Simulation summary

β-Si3N4(0001) with 6.0 OH and 6.0 NH per nm², reaction O-H* + Ru(EtCp)(dmpd) → O-Ru(dmpd)* + EtCpH (Ru(EtCp)(dmpd) = (2,4-dimethylpentadienyl)(ethylcyclopentadienyl)ruthenium), 1.50 nm² cell
functional: r2SCAN+rVV10
remark: the slab has a lower form
interatomic distance across the newly formed Ru–O bond in the relaxed product: 1.96 Å

monoclinic ZrO₂(1̄11), hydroxylated (4.5 bridging OH per nm²), reaction O-H* + RuCp2 → O-Ru(C5H5)* + CpH (RuCp2 = bis(cyclopentadienyl)ruthenium), 1.33 nm² cell
functional: r2SCAN+rVV10
interatomic distance across the newly formed Ru–O bond in the relaxed product: 1.88 Å

a-Ta₂O₅ with an OH site density of 4.7 sites/nm², reaction RuCpEt(CO)2 → Ru(C5H5)Et(CO)* + CO (RuCpEt(CO)2 = dicarbonyl(cyclopentadienyl)(ethyl)ruthenium), 1.27 nm² cell
functional: r2SCAN+rVV10
remark: one patch of a glass that a learned potential made; the slab has a lower form
interatomic distance across the newly formed Ru–O bond in the relaxed product: 2.22 Å

amorphous SiO2 with 4.1 OH per nm², reaction O-H* + RuCp2 → O-Ru(C5H5)* + CpH (RuCp2 = bis(cyclopentadienyl)ruthenium), 1.45 nm² cell
functional: r2SCAN+rVV10
remark: includes a surface proton's move; one patch of a glass that a learned potential made; the reference surface relaxed to a lower form; the slab has a lower form
interatomic distance across the newly formed Ru–O bond in the relaxed product: 2.16 Å